Relaxed structures from a DFT study of interstitial H near the interface of Si3N4 on the polar faces of GaN

They can include metastable forms and reference structures, such as a clean host or a free molecule. Learned potentials proposed many of the starting structures, and made any amorphous part.

A periodic cell (Ga75H22N146Si50, charge +1), relaxed in r2SCAN:
293
Lattice="11.4786 0 0 -0.4415 11.4701 0 -0.2932 -0.2245 23.9293" pbc="T T T"
H 7.202 10.316 0.022
N 10.203 1.21 0.378
N 0.042 6.638 0.537
N 9.208 4.438 0.642
N 1.706 0.426 0.835
N 3.855 2.714 0.843
N 0.765 3.566 0.826
N 6.138 4.978 0.765
N 2.174 8.859 0.819
N 10.545 9.636 0.773
N 4.323 11.098 0.786
N 7.056 1.991 0.917
N 3.063 5.778 0.861
N 8.306 7.359 0.918
N 5.269 8.077 0.888
Ga 8.848 2.527 1.038
N 7.415 10.41 1.007
Ga 0.426 1.675 1.338
Ga 10.138 7.841 1.336
Ga 9.235 10.968 1.286
Ga 6.541 0.279 1.45
Ga 5.701 3.182 1.409
Ga 10.969 4.892 1.403
Ga 7.852 5.562 1.442
Ga 4.756 6.262 1.409
Ga 1.79 7.033 1.355
Ga 0.847 10.179 1.376
Ga 3.386 0.899 1.451
Ga 2.585 4.088 1.45
Ga 3.921 9.336 1.477
Ga 7.001 8.616 1.55
H 8.043 2.309 2.99
N 9.02 2.567 3.12
N 0.368 1.734 3.323
N 10.97 4.847 3.326
N 1.686 7.086 3.342
N 10.096 7.843 3.302
N 9.203 10.933 3.279
N 6.493 0.161 3.417
N 3.47 0.941 3.41
N 5.603 3.264 3.388
N 2.541 4.013 3.395
N 7.859 5.542 3.367
N 4.81 6.306 3.383
N 3.89 9.335 3.399
N 0.805 10.117 3.353
N 6.992 8.612 3.457
Ga 1.674 0.438 3.987
Ga 10.127 1.197 3.983
Ga 3.814 2.743 4.041
Ga 0.782 3.511 3.992
Ga 9.224 4.318 3.973
Ga 6.093 5.036 4.038
Ga 3.014 5.81 3.983
Ga -0.054 6.609 4.013
Ga 8.343 7.335 4.011
Ga 2.101 8.848 4.019
Ga 10.521 9.638 3.968
Ga 7.454 10.413 4.021
Ga 5.222 8.071 4.058
Ga 4.28 11.095 4.068
Ga 6.579 1.869 4.187
N 10.071 1.217 5.936
N 0.789 3.504 5.945
N 9.194 4.263 5.914
N 3.008 5.798 5.946
N 10.512 9.643 5.927
N 1.67 0.45 5.958
N 6.953 1.968 6.014
N 3.878 2.737 5.986
N 6.099 5.024 5.971
N -0.082 6.576 5.957
N 8.33 7.334 5.95
N 5.213 8.09 5.989
N 2.113 8.868 5.965
N 7.438 10.407 5.965
N 4.322 11.147 6.006
Ga 3.423 0.956 6.639
Ga 0.364 1.727 6.626
Ga 8.755 2.487 6.584
Ga 2.549 4.024 6.613
Ga 10.965 4.784 6.592
Ga 7.871 5.547 6.571
Ga 4.765 6.299 6.61
Ga 1.696 7.078 6.598
Ga 10.09 7.873 6.602
Ga 6.992 8.609 6.585
Ga 3.873 9.353 6.625
Ga 0.792 10.143 6.624
Ga 9.203 10.902 6.617
Ga 6.533 0.153 6.662
Ga 5.622 3.27 6.656
N 8.741 2.489 8.528
N 10.976 4.783 8.537
N 7.867 5.557 8.501
N 4.776 6.283 8.55
N 1.705 7.081 8.534
N 10.097 7.899 8.547
N 6.986 8.619 8.522
N 6.531 0.179 8.592
N 3.431 0.96 8.585
N 0.373 1.722 8.592
N 5.646 3.236 8.576
N 2.561 4.013 8.563
N 3.878 9.349 8.556
N 0.804 10.142 8.59
N 9.202 10.904 8.569
Ga 9.192 4.294 9.134
Ga -0.067 6.594 9.141
Ga 8.326 7.347 9.127
Ga 10.072 1.222 9.201
Ga 6.98 1.973 9.204
Ga 3.873 2.743 9.242
Ga 0.817 3.508 9.249
Ga 6.118 5.02 9.178
Ga 3 5.795 9.209
Ga 5.223 8.077 9.152
Ga 2.119 8.851 9.23
Ga 7.438 10.384 9.208
Ga 4.295 11.13 9.201
Ga 1.689 0.435 9.292
Ga 10.535 9.674 9.291
N 8.338 7.37 11.037
N 10.053 1.238 11.135
N 9.19 4.334 11.052
N 6.135 4.981 11.119
N 2.999 5.795 11.148
N -0.066 6.628 11.056
N 5.24 8.042 11.081
N 4.265 11.087 11.128
N 6.986 1.956 11.162
N 3.885 2.749 11.185
N 0.819 3.521 11.241
N 2.139 8.826 11.18
N 7.424 10.388 11.165
N 1.705 0.422 11.266
N 10.546 9.737 11.316
Ga 6.468 0.15 11.723
Ga 8.767 2.56 11.705
Ga 10.953 4.862 11.658
Ga 7.865 5.618 11.726
Ga 4.789 6.248 11.715
Ga 10.087 7.892 11.734
Ga 6.994 8.58 11.71
Ga 5.659 3.211 11.786
Ga 1.669 7.045 11.82
Ga 3.924 9.275 11.763
Ga 3.474 0.956 11.883
Ga 0.341 1.706 11.858
Ga 2.596 4.048 11.935
Ga 9.122 10.996 11.88
Ga 0.922 10.096 12.014
H 0.196 1.514 13.394
H 3.726 1.102 13.455
N 6.107 -0.003 13.554
N 8.947 2.947 13.552
N 10.795 5.194 13.587
N 8.083 5.771 13.637
N 5.015 6.098 13.605
N 10.001 7.814 13.629
N 6.987 8.278 13.596
N 1.406 7.118 13.74
N 4.063 8.675 13.745
N 2.957 4.27 13.802
N 9.033 -0.014 13.931
N 5.585 3.127 13.869
H -0.012 4.53 14.004
N 1.574 9.806 13.952
H 6.558 3.379 14.084
Si 9.152 4.568 14.087
H 4.266 9.613 14.129
Si 8.405 7.415 14.151
Si 5.501 7.604 14.199
Si -0.214 6.831 14.265
Si 4.563 4.644 14.36
H 0.456 2.659 14.452
Si 2.388 8.327 14.482
H 9.333 10.96 14.481
Si 5.617 1.327 14.589
Si 6.968 11.165 14.619
Si 8.845 1.708 14.712
N 0.56 3.397 15.153
Si 0.909 10.596 15.244
N 7.27 1.365 15.286
Si 2.184 3.9 15.271
N 1.537 0.804 15.497
N 10.683 10.643 15.665
N 9.209 4.322 15.753
N 4.669 0.455 15.908
N 10.108 1.832 15.905
N 3.38 2.735 15.852
N 5.702 7.641 15.908
N 8.477 7.853 15.856
N 6.599 10.165 15.927
N -0.378 6.782 16.013
N 4.723 4.828 16.089
Si 10.622 3.456 16.174
N 2.813 8.035 16.171
Si -0.087 0.803 16.268
Si 3.033 1.172 16.278
H 9.049 5.112 16.364
N 1.965 5.249 16.4
Si 7.047 8.579 16.442
Si 9.816 7.58 16.894
Si 4.384 7.922 16.902
N 1.302 10.028 16.888
Si 5.282 10.857 16.918
Si 4.553 3.337 16.983
H 6.439 2.058 17.068
Si 3.461 5.388 17.203
Si 0.513 5.748 17.151
Si -0.351 10.194 17.284
N 4.258 9.572 17.531
N 11.084 4.206 17.613
Si 2.521 9.165 17.598
N 5.713 2.359 17.724
H 6.818 6.045 17.846
N 2.607 1.345 17.928
N 10.319 8.912 17.93
N -0.127 0.314 17.99
N 9.408 6.433 18.088
N 4.076 6.693 18.104
N 6.868 0.113 18.171
N 3.513 3.998 18.202
N 7.097 8.76 18.154
H 2.061 0.604 18.339
H 8.761 2.136 18.622
N 0.619 6.744 18.588
Si 7.939 5.992 18.797
Si 2.685 2.726 18.932
Si 7.388 10.354 18.876
Si 10.073 3.884 19.047
Si 5.933 1.267 19.148
N 9.65 2.202 19.112
N 8.365 4.424 19.336
N 2.123 8.848 19.335
Si 10.376 0.681 19.393
Si 10.579 6.51 19.369
N 8.996 10.668 19.487
Si 10.129 9.297 19.631
Si 6.514 8.121 19.717
Si 4.287 6.274 19.824
Si 1.62 7.267 19.937
N 4.996 -0.068 19.957
N 1.31 3.027 19.96
N 3.818 2.299 20.13
N 10.938 4.975 20.076
N 5.44 4.897 20.174
N 2.577 5.857 20.274
N 7.513 6.862 20.253
N 9.917 7.775 20.311
N 4.907 7.919 20.276
N 6.654 9.75 20.317
N 6.413 2.465 20.377
Si 7.121 4.036 20.428
N 2.162 0.315 20.511
Si 1.138 4.654 20.604
N -0.012 9.888 20.592
Si 1.733 10.06 20.581
Si 3.793 0.737 20.797
Si 4.906 3.363 20.756
Si 4.797 9.731 20.803
Si 1.151 1.598 21.042
N 11.011 0.937 21.108
H -0.372 10.701 21.106
Si 8.712 7.389 21.462
H 0.178 8.237 21.517
N 0.721 7.373 21.561
N 3.154 9.873 21.681
Si 7.276 10.099 21.912
N 8.376 0.298 22.093
H 7.552 0.896 22.215
N 7.374 4.304 22.169
N 0.785 4.831 22.318
N 8.232 8.762 22.326
Si 9.827 1.257 22.436
N 4.531 3.633 22.419
N 9.564 6.045 22.35
N 5.548 10.147 22.409
N 4.096 0.938 22.478
N 1.686 2.298 22.536
N 10.125 3.036 22.5
H 5.505 6.128 22.574
Si -0.145 6.245 22.637
Si 8.988 4.424 22.796
Si 5.796 4.726 22.936
Si 3.439 2.403 23.044
Si 0.391 3.353 23.029
Si 4.065 10.824 22.956
H 1.934 8.631 23.725
H 10.18 9.39 23.68
H 7.959 7.292 23.836
H 5.014 7.903 23.797

A periodic cell (Ga75H22N146Si50, net moment 1 μB), relaxed in r2SCAN:
293
Lattice="11.4786 0 0 -0.4415 11.4701 0 -0.2932 -0.2245 23.9293" pbc="T T T"
N 10.203 1.225 0.387
N 0.029 6.627 0.547
N 6.969 1.967 0.748
N 9.185 4.392 0.684
N 1.695 0.422 0.841
N 3.835 2.708 0.842
N 0.761 3.564 0.834
N 6.131 4.969 0.772
N 2.16 8.851 0.833
N 10.523 9.64 0.794
N 4.3 11.08 0.776
N 3.052 5.768 0.867
N 8.304 7.333 0.932
N 5.252 8.06 0.899
N 7.393 10.335 0.974
Ga 8.753 2.482 1.235
Ga 0.411 1.671 1.344
Ga 9.194 10.984 1.308
Ga 6.538 0.24 1.422
Ga 5.676 3.171 1.425
Ga 10.95 4.871 1.422
Ga 4.745 6.249 1.42
Ga 1.781 7.024 1.368
Ga 10.129 7.84 1.352
Ga 0.83 10.178 1.388
Ga 3.376 0.892 1.458
Ga 2.576 4.079 1.468
Ga 7.849 5.542 1.469
Ga 3.911 9.329 1.492
Ga 6.988 8.574 1.574
H 8.386 0.882 1.99
N 0.349 1.737 3.328
N 8.797 2.545 3.303
N 10.971 4.835 3.343
N 10.105 7.841 3.315
N 9.223 10.922 3.314
N 6.525 0.195 3.392
N 3.47 0.944 3.407
N 5.654 3.255 3.375
N 2.567 3.996 3.41
N 7.873 5.554 3.388
N 4.812 6.309 3.389
N 1.694 7.087 3.354
N 3.908 9.36 3.411
N 0.814 10.119 3.363
N 6.996 8.605 3.473
Ga 1.675 0.448 3.986
Ga 10.085 1.239 3.993
Ga 7.015 1.994 3.972
Ga 3.897 2.729 4.032
Ga 0.798 3.503 3.998
Ga 9.216 4.291 4.005
Ga 6.102 5.028 4.027
Ga 3.021 5.801 3.987
Ga -0.049 6.602 4.02
Ga 8.351 7.336 4.025
Ga 2.121 8.86 4.023
Ga 10.534 9.638 3.982
Ga 7.45 10.424 4.008
Ga 5.223 8.077 4.063
Ga 4.341 11.153 4.056
N 7.006 1.985 5.938
N 10.529 9.645 5.942
N 1.685 0.456 5.96
N 10.092 1.223 5.959
N 3.901 2.741 5.981
N 0.807 3.508 5.955
N 9.217 4.282 5.952
N 6.114 5.03 5.967
N 3.02 5.802 5.951
N -0.065 6.582 5.967
N 8.343 7.345 5.965
N 5.224 8.092 5.996
N 2.129 8.874 5.972
N 7.45 10.413 5.96
N 4.341 11.158 6
Ga 6.557 0.206 6.604
Ga 3.444 0.963 6.623
Ga 0.378 1.73 6.627
Ga 8.764 2.494 6.589
Ga 5.671 3.242 6.598
Ga 2.574 4.021 6.603
Ga 10.983 4.789 6.6
Ga 7.882 5.555 6.575
Ga 4.782 6.297 6.605
Ga 1.712 7.085 6.597
Ga 10.104 7.876 6.608
Ga 7.002 8.624 6.58
Ga 3.893 9.37 6.615
Ga 0.808 10.15 6.624
Ga 9.214 10.91 6.61
N 8.759 2.497 8.542
N 5.666 3.236 8.548
N 7.879 5.566 8.509
N 1.718 7.088 8.539
N 6.996 8.627 8.523
N 6.547 0.194 8.564
N 3.445 0.966 8.579
N 0.389 1.727 8.6
N 2.577 4.017 8.561
N 10.995 4.79 8.55
N 4.788 6.287 8.55
N 10.11 7.904 8.556
N 3.892 9.356 8.554
N 0.817 10.148 8.595
N 9.214 10.909 8.572
Ga 9.206 4.301 9.132
Ga -0.053 6.601 9.144
Ga 8.334 7.355 9.126
Ga 5.234 8.082 9.143
Ga 10.086 1.227 9.198
Ga 6.993 1.978 9.192
Ga 3.897 2.749 9.22
Ga 0.834 3.512 9.247
Ga 6.128 5.016 9.163
Ga 3.013 5.799 9.202
Ga 2.134 8.859 9.226
Ga 7.444 10.397 9.19
Ga 4.317 11.141 9.179
Ga 1.707 0.442 9.287
Ga 10.546 9.68 9.287
N 8.346 7.377 11.04
N 10.065 1.242 11.138
N 9.199 4.34 11.055
N 6.142 4.984 11.112
N 3.006 5.801 11.147
N -0.057 6.634 11.062
N 5.247 8.046 11.079
N 4.277 11.093 11.115
N 6.994 1.96 11.159
N 3.897 2.756 11.175
N 0.829 3.526 11.244
N 2.147 8.832 11.182
N 7.431 10.394 11.158
N 1.719 0.428 11.27
N 10.556 9.743 11.32
Ga 6.477 0.154 11.716
Ga 8.775 2.564 11.7
Ga 10.962 4.867 11.657
Ga 7.872 5.623 11.719
Ga 4.798 6.251 11.707
Ga 10.094 7.897 11.735
Ga 6.999 8.587 11.706
Ga 5.669 3.217 11.778
Ga 1.677 7.05 11.82
Ga 3.933 9.282 11.753
Ga 3.491 0.964 11.867
Ga 0.351 1.71 11.857
Ga 2.605 4.051 11.927
Ga 9.128 10.999 11.871
Ga 0.931 10.103 12.012
H 3.77 1.119 13.448
H 0.206 1.518 13.394
N 6.104 -0.012 13.548
N 8.947 2.949 13.552
N 10.795 5.198 13.589
N 8.084 5.774 13.635
N 5.014 6.099 13.602
N 10 7.818 13.632
N 6.986 8.28 13.595
N 1.405 7.122 13.742
N 4.062 8.677 13.745
N 2.954 4.271 13.801
N 9.028 -0.011 13.933
N 5.582 3.13 13.866
H -0.013 4.533 14.007
N 1.572 9.81 13.958
H 6.554 3.379 14.087
Si 9.152 4.57 14.084
H 4.266 9.615 14.126
Si 8.403 7.417 14.15
Si 5.498 7.606 14.196
Si -0.215 6.834 14.267
Si 4.56 4.645 14.356
H 0.449 2.656 14.453
Si 2.387 8.331 14.483
H 9.327 10.961 14.481
Si 5.598 1.322 14.574
Si 6.962 11.167 14.618
Si 8.836 1.709 14.71
N 0.554 3.395 15.154
N 7.257 1.366 15.277
Si 2.178 3.9 15.269
Si 0.899 10.593 15.251
N 1.525 0.8 15.502
N 10.674 10.638 15.674
N 3.371 2.732 15.849
N 9.205 4.323 15.751
N 4.658 0.45 15.904
N 10.099 1.831 15.908
N 5.697 7.642 15.907
N 8.472 7.853 15.857
N 6.592 10.166 15.927
N -0.384 6.783 16.017
N 4.714 4.827 16.087
Si 10.615 3.454 16.175
N 2.808 8.035 16.171
Si -0.1 0.799 16.277
Si 3.023 1.17 16.279
H 9.047 5.113 16.362
N 1.957 5.249 16.399
Si 7.041 8.581 16.443
Si 9.808 7.579 16.899
Si 4.379 7.921 16.903
N 1.293 10.023 16.894
Si 5.274 10.857 16.918
Si 4.543 3.335 16.98
H 6.426 2.053 17.062
Si 3.452 5.388 17.203
Si 0.504 5.747 17.155
Si -0.36 10.192 17.295
N 4.251 9.57 17.531
N 11.076 4.204 17.615
Si 2.514 9.161 17.602
N 5.701 2.355 17.719
H 6.813 6.039 17.842
N 2.595 1.346 17.927
N 10.308 8.909 17.939
N -0.14 0.311 17.998
N 9.399 6.429 18.09
N 4.069 6.691 18.103
N 6.859 0.114 18.171
N 3.503 3.996 18.198
N 7.09 8.759 18.154
H 2.05 0.605 18.341
H 8.748 2.134 18.634
N 0.609 6.741 18.591
Si 7.929 5.986 18.799
Si 2.675 2.726 18.935
Si 7.377 10.354 18.878
N 9.643 2.199 19.112
Si 10.064 3.88 19.053
Si 5.92 1.268 19.15
N 8.357 4.42 19.34
N 2.11 8.844 19.336
Si 10.366 0.68 19.411
Si 10.569 6.506 19.374
N 8.984 10.666 19.497
Si 10.114 9.291 19.642
Si 6.507 8.12 19.721
Si 4.28 6.271 19.827
N 4.981 -0.069 19.95
Si 1.608 7.263 19.944
N 1.301 3.025 19.962
N 3.813 2.296 20.124
N 10.93 4.971 20.078
N 5.43 4.896 20.172
N 2.569 5.856 20.275
N 7.502 6.856 20.252
N 9.903 7.766 20.319
N 4.899 7.918 20.273
N 6.644 9.751 20.315
N 6.402 2.467 20.372
Si 7.117 4.032 20.44
N 2.147 0.315 20.507
Si 1.128 4.65 20.614
N -0.025 9.885 20.596
Si 1.72 10.059 20.582
Si 3.78 0.736 20.796
Si 4.897 3.362 20.759
Si 4.785 9.732 20.801
Si 1.135 1.595 21.049
N 10.995 0.936 21.119
H -0.384 10.699 21.11
Si 8.698 7.373 21.473
H 0.166 8.23 21.524
N 0.707 7.365 21.566
N 3.14 9.87 21.674
Si 7.266 10.102 21.913
N 8.367 0.293 22.122
N 7.365 4.294 22.179
N 0.778 4.828 22.324
N 8.211 8.752 22.317
H 7.559 0.849 22.42
N 4.519 3.629 22.419
N 9.548 6.026 22.366
N 5.532 10.148 22.399
N 4.079 0.933 22.474
Si 9.816 1.258 22.48
N 1.675 2.296 22.536
N 10.124 3.039 22.505
H 5.498 6.113 22.576
Si -0.16 6.235 22.652
Si 8.973 4.393 22.834
Si 5.788 4.714 22.95
Si 3.427 2.398 23.048
Si 0.38 3.35 23.04
Si 4.049 10.818 22.956
H 1.923 8.625 23.74
H 10.157 9.4 23.701
H 5.004 7.889 23.808
H 7.954 7.262 23.851
H 6.915 9.945 23.925

A periodic cell (Ga75H22N146Si50, net moment 1 μB), relaxed in r2SCAN:
293
Lattice="11.4786 0 0 -0.4415 11.4701 0 -0.2932 -0.2245 23.9293" pbc="T T T"
N 10.18 1.212 0.428
N 0.039 6.613 0.536
N 9.191 4.381 0.68
N 4.276 11.037 0.722
N 1.701 0.412 0.835
N 7.013 1.896 0.84
N 3.853 2.687 0.832
N 0.774 3.552 0.831
N 6.147 4.936 0.77
N 2.17 8.825 0.814
N 10.564 9.615 0.784
N 3.069 5.751 0.855
N 8.319 7.318 0.933
N 5.282 8.047 0.887
N 7.524 10.294 0.916
Ga 6.57 0.114 1.156
Ga 8.764 2.468 1.232
Ga 0.421 1.665 1.349
Ga 9.283 10.966 1.339
Ga 3.39 0.876 1.443
Ga 5.708 3.121 1.399
Ga 10.962 4.862 1.411
Ga 4.763 6.231 1.405
Ga 1.791 7.001 1.357
Ga 10.15 7.821 1.35
Ga 0.862 10.161 1.384
Ga 2.597 4.063 1.463
Ga 7.86 5.528 1.468
Ga 3.917 9.294 1.47
Ga 7.01 8.565 1.577
H 6.462 0.943 3.166
N 6.017 11.397 3.194
N 0.379 1.735 3.332
N 8.865 2.541 3.268
N 11.012 4.838 3.333
N 1.704 7.069 3.342
N 10.119 7.845 3.313
N 9.242 10.95 3.307
N 3.497 0.935 3.395
N 5.678 3.265 3.374
N 2.6 3.984 3.407
N 7.893 5.545 3.391
N 4.818 6.314 3.375
N 3.888 9.31 3.39
N 0.829 10.114 3.358
N 7.012 8.599 3.472
Ga 1.696 0.441 3.987
Ga 10.127 1.239 4.012
Ga 3.919 2.715 4.044
Ga 0.831 3.5 4.003
Ga 9.284 4.321 4
Ga 6.106 5.074 4.032
Ga 3.032 5.794 3.988
Ga -0.032 6.605 4.021
Ga 8.371 7.334 4.028
Ga 2.115 8.833 4.023
Ga 10.55 9.641 3.985
Ga 7.5 10.405 3.998
Ga 4.288 11.08 4.039
Ga 7.179 2.371 4.131
Ga 5.232 8.075 4.061
N 9.236 4.281 5.948
N 10.542 9.649 5.942
N 7.466 10.424 5.942
N 1.708 0.454 5.96
N 10.115 1.227 5.97
N 7.035 2.013 5.983
N 3.92 2.74 5.988
N 0.827 3.509 5.959
N 6.128 5.036 5.971
N 3.036 5.802 5.951
N -0.051 6.585 5.966
N 8.357 7.347 5.965
N 5.238 8.096 5.991
N 2.142 8.872 5.971
N 4.361 11.155 5.975
Ga 6.57 0.202 6.597
Ga 3.462 0.96 6.627
Ga 0.407 1.73 6.639
Ga 8.818 2.502 6.64
Ga 5.665 3.265 6.639
Ga 2.589 4.024 6.612
Ga 11.006 4.794 6.608
Ga 7.9 5.559 6.582
Ga 4.792 6.305 6.613
Ga 1.726 7.084 6.604
Ga 10.118 7.879 6.612
Ga 7.015 8.628 6.579
Ga 3.904 9.367 6.618
Ga 0.823 10.151 6.63
Ga 9.231 10.913 6.618
N 7.891 5.57 8.514
N 1.73 7.091 8.543
N 7.007 8.634 8.521
N 6.558 0.201 8.555
N 3.46 0.969 8.581
N 0.405 1.729 8.61
N 8.778 2.503 8.571
N 5.675 3.245 8.571
N 2.589 4.021 8.568
N 11.007 4.794 8.556
N 4.799 6.294 8.555
N 10.121 7.908 8.558
N 3.903 9.362 8.553
N 0.83 10.153 8.6
N 9.225 10.913 8.576
Ga 9.22 4.312 9.149
Ga 8.346 7.362 9.13
Ga 5.245 8.089 9.147
Ga 10.106 1.225 9.216
Ga 7.005 1.981 9.203
Ga 3.903 2.751 9.234
Ga 6.14 5.028 9.176
Ga 3.023 5.803 9.209
Ga -0.042 6.606 9.15
Ga 2.145 8.862 9.231
Ga 7.455 10.402 9.194
Ga 4.33 11.145 9.183
Ga 1.722 0.444 9.298
Ga 0.845 3.516 9.257
Ga 10.558 9.682 9.293
N 8.353 7.382 11.043
N 9.207 4.346 11.068
N 6.151 4.99 11.121
N -0.051 6.638 11.068
N 5.254 8.051 11.082
N 4.286 11.097 11.117
N 10.075 1.243 11.152
N 7.002 1.962 11.166
N 3.905 2.76 11.186
N 3.013 5.804 11.152
N 2.156 8.834 11.186
N 7.44 10.398 11.16
N 1.733 0.433 11.285
N 0.836 3.53 11.252
N 10.565 9.747 11.325
Ga 6.487 0.155 11.72
Ga 8.784 2.567 11.707
Ga 10.97 4.871 11.665
Ga 7.879 5.63 11.726
Ga 4.803 6.256 11.71
Ga 10.1 7.903 11.738
Ga 7.006 8.592 11.709
Ga 5.679 3.223 11.786
Ga 1.683 7.053 11.824
Ga 3.94 9.285 11.758
Ga 3.507 0.968 11.873
Ga 0.361 1.714 11.868
Ga 2.609 4.056 11.932
Ga 9.136 11 11.881
Ga 0.938 10.105 12.018
H 0.211 1.528 13.404
N 6.1 -0.023 13.546
H 3.829 1.139 13.463
N 8.944 2.952 13.558
N 10.794 5.201 13.596
N 8.083 5.778 13.641
N 5.012 6.102 13.605
N 10 7.821 13.635
N 6.985 8.281 13.598
N 1.403 7.125 13.746
N 4.062 8.678 13.749
N 2.948 4.276 13.804
N 9.02 -0.007 13.943
N 5.578 3.137 13.867
H -0.015 4.536 14.015
N 1.576 9.813 13.962
H 6.548 3.381 14.101
Si 9.149 4.573 14.088
H 4.267 9.616 14.129
Si 8.403 7.42 14.152
Si 5.498 7.607 14.197
Si -0.217 6.836 14.271
Si 4.556 4.647 14.356
H 0.44 2.657 14.453
Si 2.387 8.333 14.483
H 9.318 10.965 14.491
Si 5.57 1.315 14.556
Si 6.954 11.171 14.621
Si 8.822 1.712 14.715
N 0.546 3.392 15.158
Si 0.893 10.593 15.249
N 7.238 1.369 15.272
Si 2.17 3.9 15.268
N 1.515 0.801 15.5
N 10.667 10.636 15.673
N 3.364 2.731 15.845
N 9.197 4.324 15.756
N 4.643 0.443 15.901
N 10.087 1.83 15.913
N 5.693 7.639 15.909
N 8.468 7.856 15.858
N 6.583 10.165 15.926
N -0.391 6.784 16.02
N 4.706 4.828 16.087
Si 10.607 3.453 16.177
N 2.803 8.033 16.171
Si -0.11 0.798 16.274
Si 3.013 1.169 16.276
H 9.041 5.115 16.367
N 1.946 5.249 16.399
Si 7.036 8.581 16.44
Si 9.801 7.579 16.9
Si 4.375 7.918 16.902
N 1.286 10.025 16.891
Si 5.263 10.855 16.912
H 6.411 2.048 17.046
Si 4.534 3.335 16.976
Si 3.444 5.388 17.198
Si 0.494 5.744 17.156
Si -0.366 10.191 17.294
N 4.246 9.567 17.532
N 11.067 4.204 17.616
Si 2.506 9.158 17.593
N 5.692 2.353 17.71
H 6.8 6.043 17.844
N 2.581 1.35 17.922
N 10.302 8.909 17.939
N -0.149 0.31 17.997
N 9.388 6.432 18.094
N 4.061 6.689 18.1
N 6.852 0.114 18.161
N 3.494 3.997 18.194
N 7.086 8.757 18.151
H 2.03 0.612 18.333
H 8.743 2.132 18.623
N 0.594 6.736 18.593
Si 7.917 5.987 18.799
Si 2.658 2.731 18.927
Si 7.368 10.354 18.87
Si 5.913 1.266 19.134
N 9.632 2.199 19.114
Si 10.053 3.88 19.051
N 8.345 4.419 19.334
N 2.094 8.839 19.32
Si 10.355 0.679 19.407
Si 10.555 6.508 19.38
N 8.971 10.666 19.493
Si 10.099 9.292 19.638
Si 6.496 8.121 19.715
Si 4.271 6.267 19.821
N 4.96 -0.067 19.925
Si 1.6 7.259 19.937
N 1.281 3.024 19.953
N 3.79 2.307 20.122
N 10.913 4.971 20.081
N 5.423 4.894 20.17
N 2.56 5.852 20.27
N 7.488 6.858 20.254
N 9.885 7.771 20.324
N 4.887 7.917 20.264
N 6.624 9.756 20.303
N 6.389 2.461 20.361
Si 7.109 4.024 20.432
N 2.13 0.313 20.487
Si 1.114 4.647 20.607
N -0.04 9.883 20.59
Si 1.699 10.057 20.557
Si 3.761 0.741 20.77
Si 4.887 3.36 20.751
Si 4.762 9.73 20.771
Si 1.122 1.592 21.04
N 10.983 0.93 21.12
H -0.397 10.698 21.106
Si 8.678 7.379 21.476
H 0.158 8.225 21.517
N 0.697 7.36 21.555
N 3.109 9.852 21.641
Si 7.215 10.116 21.908
N 8.345 0.299 22.12
N 7.365 4.278 22.172
N 0.769 4.821 22.317
N 8.172 8.764 22.317
H 7.541 0.878 22.383
N 4.523 3.614 22.416
N 9.536 6.029 22.367
N 5.495 10.148 22.375
N 4.059 0.918 22.451
Si 9.804 1.248 22.483
N 1.673 2.29 22.527
N 10.122 3.025 22.514
H 5.501 6.096 22.582
Si -0.167 6.231 22.644
Si 8.971 4.387 22.831
Si 5.794 4.695 22.948
Si 3.994 10.79 22.908
Si 3.425 2.385 23.036
Si 0.382 3.342 23.038
H 1.922 8.598 23.721
H 10.204 9.391 23.692
H 5.042 7.884 23.797
H 7.964 7.227 23.851
H 7.413 9.711 23.906
